First-principles data

| Compound | Space group | Method | ΔE<sub>f</sub> [eV per atom] |
|---|---|---|---|
| TaSiC<sub>2</sub> | P6<sub>3</sub>mc | PBE | 0.08 |
| AlBNP | R3m | PET-MAD-S 1.6 (machine-learned potential) | -0.46 |